Calculations on GaInPAs (No. 156) with HSE06@PBE yield a calculated smallest direct gap of 0.741 eV.